When a (1 1 0)-oriented CuNiO4 surface (space group Imma) (4.0 Å film) is calculated with PBEsol, the net spin moment is 0.17 Bohr magnetons per atom.